Simulation summary

gaseous AlH2(PH3), name: dihydrido(phosphine)aluminium | binary-encounter-Bethe (BEB) theory on G0W0 levels//ωB97X-D3(BJ) (remark: this method missed its lab check) | maximum of the total ionization cross section σ_ion(E) for electron collisions 10.1 Å²
β-gallium oxide, complex of tin at the gallium position and iron at the gallium position, most favourable atomic arrangement for each defect charge | DD-r2SCAN (remark: the supercell may bias an open shell's anisotropy; not checked against measurements) | lowest eigenvalue of the elastic dipole tensor in charge state 0 (positive for lattice expansion) 11.4 eV | median of the three elastic dipole tensor eigenvalues for the defect with charge 0 (positive when the crystal tends to expand) 12.6 eV | maximum eigenvalue of the elastic dipole tensor Pij for q = 0 (positive = expansive) 16.1 eV
MgO (space group Fm-3m), Na on Mg's site next to a vacancy of O, charge +1, atom: Na with 5 O at 2.17 to 2.21 Å, part of the defect | PBEsol ΔSCF on r2SCAN geometries (remark: such values missed their lab check, which had only other elements) | Na 1s binding energy minus that of sodium substituting for magnesium in charge state -1 1.43 eV
diamond-cubic Ge (space group Fd-3m), Ga on Ge's site next to a vacancy of Ge, at the measured lattice, charge -2, spin 1/2, about Cs symmetry, nucleus: Ge with 4 Ge at 2.45 to 2.47 Å, 4.3 Å from the atom with the most spin, mean of 2 alike | r2SCAN on HSE06 geometries (remark: probably depends on the cell's size; sensitive to the k-mesh) | Voronoi atomic spin population ρ 0.033 electrons
surface reaction WOCl4_ad → WOCl3_ad + Cl_ad on Si-terminated WSi2(112) (tetragonal phase) in the presence of 7.2 coadsorbed H per nm², cell cross-section 1.24 nm^2 | rev-vdW-DF2 (remark: this method missed its lab check on clean surfaces' barriers; the layer rearranges into a higher form than its reference, and a lower one may exist; any barrier to entering the layer is left out; DFT didn't follow the whole path) | TS energy vs. gas-phase reactant -0.79 eV
amorphous In-Ga-Zn oxide (In:Ga:Zn = 1:3:2), O atom (of a hydroxyl; neighbours Zn at 2.06 Å (which has 4 O), Ga at 2.07 Å (6 O), In at 2.50 Å (4 O); H at 0.971 Å; 0.97 Å from the defect) at interstitial H (charge -1; as a hydroxyl; nearest metals Ga at 2.4 Å, Zn at 2.5 Å, In at 2.6 Å, Zn at 2.8 Å and Zn at 2.8 Å) | r2SCAN (remark: not checked against measurements; a learned potential made the glass; metals trap two of the electrons, and in HSE06 such forms are almost never as stable as charge +1; without the cell's charged background, about 0.2 eV higher per unit of positive charge; with the core hole its sign may differ) | initial-state contribution to the O 1s binding energy shift from the average over O atoms in the defect-free film 0.83 eV | ΔEB(O 1s, initial state) with respect to the same site in the defect-free cell 0.91 eV
hexagonal La2O3(0001), originally bare, after O-to-Cl substitution of 3.3 O per nm² at 2 Cl per replaced O, reaction O(surface) + 2 HCl(g) → 2 Cl(surface) + H2O(g), 1.20 nm^2 surface supercell | HSE06//r2SCAN+rVV10 (remark: not checked against measurements; a rebuilt layer, which a real surface needn't reach) | mean differential reaction energy over the range from zero to this coverage -3.10 eV | average reaction energy from 1.7 per nm² to this coverage -3.66 eV
RuSi (ruthenium monosilicide) (space group Pm-3m), molybdenum impurity atoms dissolved, rich limits from the elemental reference phases or the onset of spontaneous vacancy formation, neglecting secondary compound phases | r2SCAN (remark: this method missed its lab check; may not be converged with the cell's size; this route is in doubt) | Q (V_Ru mechanism, equilibrium, Ru-rich, from the most stable site) 4.74 eV | equilibrium Ea for Ru-vacancy-assisted diffusion from the ground-state site, Si-rich 4.47 eV
freestanding 1L h-BN, one impact of a neutral 25 eV Ar atom, incident along the normal, aimed at a point 0.1 Å from the highest B atom, on a line that passes 0.10 Å from B at the top and 1.38 Å from N at the top, slab at 0 K, at the moment of the greatest force on the projectile | r2SCAN molecular dynamics (remark: one trajectory, not a mean) | force F exerted on the projectile 34.2 eV/Å | projectile–nearest B distance 1.39 Å | depth z of the projectile (z = 0 at the topmost host atom, z > 0 below) -1.16 Å | projectile's kinetic energy 6.84 eV
GaF3(01-12) at its fivefold site, reaction GaH* + F* + H2(g) → GaH2* + HF(g) at a top Ga atom (originally bonded to 5 F), 2.01 nm² cell | rev-vdW-DF2//r2SCAN+rVV10 (remark: not checked against measurements; a state may be metastable) | reaction energy of the ligand's uptake 1.19 eV
structurally amorphous Ru30Ta45C25, prepared by the melt-quenching technique | r2SCAN on PBEsol geometries (remark: a learned potential made the glass) | N(EF) 0.51 states/(eV atom)
Re adatom on Rh(100) | r2SCAN+rVV10 (remark: the program warned about an electronic state) | nearest-neighbour distance to Rh at the saddle point for the most facile hop 2.24 Å | zTS − z_top(clean) for the lowest-barrier hop 1.69 Å | Bader partial charge at the lowest-barrier hop's transition state 0.35 e | abs(ms) of the adatom from Hirshfeld partitioning, saddle point of the lowest-barrier hop 1.79 μB
CoSi (space group P213), free-standing 1.75 nm thick (100) film, 32 atomic layers, both faces Co/Si-terminated and cut 0.87 Å above the next Co/Si layer, with 5.2 O atoms/nm² adsorbed in an ordered layer on the top face | PBEsol on rescaled r2SCAN geometries | density of states at the Fermi energy per conductor atom 0.498 states/(eV atom)
initially clean Mo(100) after adsorption of 2.5 H atoms per nm², reaction H(g) → H(surface), 0.79 nm^2 surface supercell | r2SCAN+rVV10 (remark: this method missed its lab check; r2SCAN+rVV10's magnetism here may be an artefact) | mean differential reaction energy over the range from zero to this coverage -3.19 eV
2H-MoS2 (P63/mmc) with As on 1.56% of the S sites (5.8×10²⁰ cm⁻³), bulk layered crystal, periodic array of neutral dopants, at the undoped r2SCAN+rVV10 lattice, no spin-orbit coupling | HSE06 on r2SCAN+rVV10 geometries (remark: not checked against measurements) | energy of the conduction valley at K relative to the valley between Γ and K (undoped host) -0.001 eV | change on doping in the energy of the conduction valley at K relative to the valley between Γ and K 0.018 eV
the aqueous oxidation of the Si-Si bond of SiH3-SiH3 (a cluster model of silicon) by H2O2, 2 further explicit waters, etchant at 1 mol/L, an alternative to the lowest path found, multistep oxidation | ωB97M-V/SMD//B3LYP-D4 (remark: this method missed its lab check; a structure keeps a stray imaginary mode) | free energy of activation ΔG_act (25 °C, max. rise from reactants or any prior minimum) 120.0 kJ mol⁻¹
the aqueous oxidation of the Ge-H bond of Ge(GeH3)(SiH3)2-H (a cluster model of SiGe) by HO2⁻, 3 further explicit waters, etchant at 1 mol/L, one-step oxidation | B3LYP-D4/C-PCM (remark: this method missed its lab check; ωB97M-V's barriers for Ge and SiGe are far above those from measured etch rates) | Gibbs free energy increase at 25 °C between the two points that define the ωB97M-V barrier 100.7 kJ mol⁻¹
H_Al in Al(111) (site depth 4.7 Å), H displaced to one side of the vacant site, energy includes forming the vacancy | r2SCAN+rVV10 on rescaled rev-vdW-DF2 geometries (remark: the same calculation in rev-vdW-DF2 missed its lab check on pure metals) | E_subst(H_Al) relative to ½ H2(g) and Al(s) 1.11 eV
isolated Mo(ads) at step B (triangular microfacet) of Mg(0001) | PBEsol (remark: the same calculation in r2SCAN+rVV10 missed its lab check on metal adatoms; the adatom is metastable, as it's lower once it enters or rearranges the surface; functionals disagree on its spin) | Ead at the lower side of the step edge (isolated-atom reference, negative = stable) -3.059 eV
V_Ga near the HfO2/GaN(0001) interface, d = 6.1 Å from interface 1 into GaN, (0001) Ga-face of GaN abutting HfO2, NN: 4 N | r2SCAN (remark: one site in one model; one charge is only metastable; the defect moves or rebonds away from this site; the same calculation in HSE06 missed its lab check) | Fermi level position above the GaN VBM where the stable charge state changes between +4 and +3 -0.19 eV
crystalline MgF2 (space group P42/mnm), etch reaction MgF2(s) + Hacnac(g) → MgF(acnac)(g) + HF(g) (acnac = 4-iminopent-2-en-2-olate) | r2SCAN+rVV10 | energy change of the overall reaction per etched atom 3.73 eV
amorphous oxide with a metal composition of In:Ga:Zn = 4:1:1, In atom (with a share of the trapped electrons; neighbours O at 2.15, 2.18, 2.24, 2.27 and 2.30 Å; nearest metal In at 2.86 Å; 3.89 Å from the defect) at interstitial H (charge -1; as a hydroxyl; nearest metals Zn at 2.4 Å, In at 2.6 Å, In at 2.7 Å, In at 3.0 Å and In at 3.3 Å) | HSE06 on r2SCAN geometries (remark: such values missed their lab check, which had only other elements; a learned potential made the glass; metals trap two of the electrons, and in HSE06 such forms are almost never as stable as charge +1; includes a lasting rearrangement of the glass; the sign means little, as η is near 1) | ¹¹⁵In NMR quadrupolar coupling parameter C_Q 72 MHz | asymmetry ηQ of the quadrupole coupling tensor 0.80
AlH(CH3) on Al/Co-terminated CoAl(110) with 6.6 preadsorbed CH3 per nm², cell cross-section 0.91 nm^2 | RPBE//rev-vdW-DF2 (remark: the same calculation in rev-vdW-DF2 missed its lab check on clean surfaces; the layer rearranges into a higher form than its reference, and a lower one may exist) | formation energy referenced to solid aluminum and CH4 gas -0.04 eV | ΔΔE_ads vs. clean surface (positive = weaker binding) 1.08 eV
bare Ru(0001), ordered monolayer of the phosphonic acid C18H39O3P (R-PO(OH)2 → RPO3* + H2, R = octadecyl), 3.17 molecules per nm², 1 per cell | rev-vdW-DF2 (remark: this kind of calculation missed its lab check; such changes were mostly too negative) | coating-induced work function change -1.04 eV
Ti2CN (space group I41/amd), Ir on Ti's site, an ordered alloy | optB86b-vdW on r2SCAN geometries (remark: not checked against measurements) | Ir impurity formation energy, referenced to bulk Ir and bulk Ti 5.18 eV
β-Si3N4(0001) with 6.0 NH2 and 6.0 NH per nm², etch step (*N)2SnF2 + HF(g) → (*N)SnF3···*NH (HF adding across the Sn-N back bond; once the site has reacted with 1 HF; Sn in place of the reacting Si atom; the site also has a dative bond to *NH2), 1.50 nm² cell | HSE06-D3(BJ)//r2SCAN+rVV10 (remark: r2SCAN+rVV10 missed its lab check on barriers) | energy barrier from the adsorbed reactants to the transition state 0.50 eV | barrier height relative to the separated reactants -0.25 eV | activation energy of the reverse reaction 0.46 eV
HfHF on Hf/N-terminated HfN(100) | rev-vdW-DF2 | adsorbate net charge from Bader charge analysis -0.37 e | adsorption-induced work function change at a coverage of one adsorbate per 1.03 nm² 0.17 eV | highest harmonic wavenumber of the adsorbate 1288 cm⁻¹
amorphous GaZnO_x (Ga/Zn = 1/2), O atom (bonded to 1 Ga and 3 Zn; 3.16 Å from the defect) at an O vacancy holding one H (charge -1; as H on metal; the missing O was bonded to 1 Ga and 3 Zn; nearest metals Zn at 1.8 Å, Zn at 1.9 Å, Ga at 2.3 Å, Zn at 2.4 Å and Zn at 3.3 Å) | r2SCAN (remark: such values missed their lab check; a learned potential made the glass; metals trap two of the electrons, and in HSE06 such forms are almost never as stable as charge +1; includes a lasting rearrangement of the glass) | ¹⁷O quadrupolar coupling constant C_Q -3.63 MHz | asymmetry ηQ of the quadrupole coupling tensor 0.40
intermediate formed during Si–O scission of Si(OH)2F-OSi(OH)3 (SiO2 model cluster) by HF2⁻ in water, 4 further explicit waters, etchant at 1 mol/L, associative path; at this point: adduct | ωB97M-V/SMD//B3LYP-D4 | Wiberg bond index (WBI) for the Si-O bond to the departing group 0.66 | IAO atomic charge at the Si centre 1.96 e | IAO charge on the leaving O -1.03 e
amorphous oxide with a metal composition of In:Ga:Zn = 2:3:1, O atom (bonded to 4 In; 3.95 Å from the defect) at interstitial H (charge -1; as a hydroxyl; nearest metals Ga at 2.3 Å, Zn at 2.5 Å, In at 2.6 Å, Ga at 3.1 Å and In at 3.1 Å) | r2SCAN (remark: not checked against measurements; a learned potential made the glass; metals trap two of the electrons, and in HSE06 such forms are almost never as stable as charge +1; includes a lasting rearrangement of the glass; without the cell's charged background, about 0.2 eV higher per unit of positive charge; with the core hole its sign may differ) | initial-state contribution to the O 1s binding energy shift from the average over O atoms in the defect-free film 0.13 eV | ΔEB(O 1s, initial state) with respect to the same site in the defect-free cell -0.09 eV
zinc-blende indium phosphide (space group F-43m), complex of oxygen at the phosphorus position and carbon at the phosphorus position, charge 0, atom: In with 1 C at 2.18 Å and 2 P at 2.55 to 2.56 Å, 2.2 Å from the defect | HSE06 ΔSCF on r2SCAN geometries (remark: such values missed their lab check, which had only other elements; one k-point can split like atoms by about 0.3 eV) | In 3d core-level shift relative to the perfect crystal 0.34 eV
aqueous conversion of [Ga(C9H6NO)(H2O)4]²⁺ (octahedral, singlet, ligand bound by 1 phenolic O and 1 ring N) to [Ga(C9H7NO)(OH)(H2O)4]²⁺ (octahedral, singlet, ligand bound by 1 phenolic O, protonated at ring N), balanced by liquid water; ligand, in any protonation state: 8-hydroxyquinolinate | PBE0-D3(BJ)/SMD//B3LYP-D4 with no outer waters (remark: not checked against measurements) | standard free energy change ΔG° at 25 °C 24.6 kJ mol⁻¹